Formula, Symmetry, Case, Theory, Remark, Result
lanthanum stannate pyrochlore, -, "Nd on the La site, 1 of 8 replaced", HSE06, -, calculated energy gap between occupied and unoccupied states 3.951 eV; net magnetic moment of the simulation cell (spin only) 1 μB; highest spin moment of any atom 0.958 μB
HfSnS2Se2, C2, -, BLYP, -, calculated energy gap between occupied and unoccupied states 0.050 eV
SrCaCu2As2, P-3m1, "Si on the As site, 1 of 8 replaced", HSE06, -, calculated energy gap between occupied and unoccupied states 0.000 eV
europium(II) thiosilicate (Eu2SiS4), P21/m, "Lu on the Eu site (site 2 of 2), 25% Lu doping", PBEsol+SOC, -, calculated energy gap between occupied and unoccupied states 0.000 eV
Cs2MoOBr5, I4mm, "F on the O site, 1 of 4 replaced", HSE06, -, calculated energy gap between occupied and unoccupied states 1.711 eV; net magnetic moment of the simulation cell (spin only) 1 μB; highest spin moment of any atom 0.719 μB
kesterite copper zinc tin selenide, I-4, "As on the Sn site, 1 of 5 replaced", LDA, -, calculated energy gap between occupied and unoccupied states 0.000 eV
MgSnPAs, I212121, "Ge on the As site, 1 of 8 replaced", HSE06, -, calculated energy gap between occupied and unoccupied states 0.604 eV; net magnetic moment of the simulation cell (spin only) 1 μB; highest spin moment of any atom 0.347 μB
NdP, Fm-3m, -, BEEF-vdW, -, calculated energy gap between occupied and unoccupied states 0.000 eV
H2NiC2N4, Pnnm, "Bi on the Ni site, 1 of 4 replaced", HSE06, -, calculated energy gap between occupied and unoccupied states 1.085 eV; net magnetic moment of the simulation cell (spin only) 5 μB; highest spin moment of any atom 1.704 μB
CdHg4SSe4, F222, "In substituting for Hg (next to 4 Se), 1 in 12", HSE06, -, calculated energy gap between occupied and unoccupied states 0.000 eV
Cs4Au2AsBi, Amm2, "neutral vacancy on the As sublattice, periodic cell with 32 atoms", TM, -, calculated energy gap between occupied and unoccupied states 0.000 eV
Bi2Se3, P21/m, "neutral Se-on-Bi antisite (site 2 of 2), 40-atom cell", PBEsol, -, calculated energy gap between occupied and unoccupied states 0.000 eV
Mg2AlBiO6, R3, "In on the Al site, 1 of 4 replaced", RS-DDH, -, calculated energy gap between occupied and unoccupied states 3.499 eV
WMo3S4Te4, Pmm2, "neutral Mo-on-Te antisite (next to 3 Mo), 24-atom cell", DD-PBE0, -, calculated energy gap between occupied and unoccupied states 0.044 eV; net magnetic moment of the simulation cell (spin only) 2 μB; highest spin moment of any atom 1.574 μB
Ga2Al4P3As3, P3m1, "Ge substituting for Ga (site 1 of 2), 1 in 8", HSE12s, -, calculated energy gap between occupied and unoccupied states 0.000 eV
TiMoSTe3, P3m1, "vanadium on the Ti site, 1 of 4 replaced", vdW-DF-cx, "doubtful: the moment doesn't fit the electron count, so bands are partly filled on this k-mesh", calculated energy gap between occupied and unoccupied states 0.000 eV